DFT results

DFT (PBEsol) run on Cu substituting for W at the (112)[1-10] symmetric tilt grain boundary in C11b WSi2, one solute atom per 0.82 nm² (remark: not checked against measurements) finished: segregation energy from a substitutional site in bulk WSi2 (negative if bound) (most stable site) = -0.43 eV